DFT results

AlSi₃₁ (I4̄3m), (100) face
functional: r²SCAN
surface energy: 1.5 J m-2

D022 Al₃Ti, (001) face
functional: r2SCAN+rVV10
surface energy: 2.1 J m-2

orthorhombic OsB₂ (Pmmn), (100) face
functional: r2SCAN+rVV10
surface energy: 2.9 J m-2

La₂SbSe (P4/mmm), (001) face
functional: r2SCAN+rVV10
surface energy: 0.7 J m-2

Ir₂CaSi₂ (I4/mmm), (105) face
functional: r2SCAN+rVV10
surface energy: 1.9 J m-2

Sn₂Mg₂Th (P4/mmm), (113) face
functional: r²SCAN
surface energy: 0.7 J m-2

CaRhSn2 (Cmcm), (041) surface
functional: r2SCAN+rVV10
surface energy: 1.0 J m-2

Mg₂LaGe₂ (P4/mmm), (111) face
functional: r²SCAN
surface energy: 0.9 J m-2

Sc2Au (Pnma), (010) surface
functional: r²SCAN
surface energy: 1.5 J m-2

zinc-blende InP (F-43m), (311) surface
functional: r2SCAN+rVV10
remark: may be polar
surface energy: 1.0 J m-2
measured: InP (F-43m): surface energy 0.86 J/m² (single crystal, (110) face, indentation bend fracture)

Ba2AgO2Cl (R-3m), (10-14) surface
functional: r2SCAN+rVV10
surface energy: 0.5 J m-2

ZnCu₂Zr (Fm3̄m), (111) face
functional: r2SCAN+rVV10
surface energy: 2.2 J m-2